Crystal; Symmetry; Method; Result
Rb2AgMoF6; Fm-3m; GGA-PBE; "maximum magnetic moment on an individual atom 1.69 μB; μ_0M 0.19 T; energy advantage of parallel spin alignment over the best alternative arrangement 0.0 meV per magnetic atom"
KEuOs4P4; P4/mmm; r²SCAN; "maximum magnetic moment on an individual atom 6.78 μB; μ_0M 0.42 T; magnitude of the spin polarisation of the Fermi-level density of states 23 %; energy advantage of parallel spin alignment over the best alternative arrangement 1 meV per magnetic atom"